Calculated properties

When LaYO2I2 in Imma is calculated with HSE03 (remark: doubtful: it includes the strain energy of another functional's geometry), the LaOI–YOI mixing energy (P4/nmm endmembers as reference) is 9.791 meV/atom.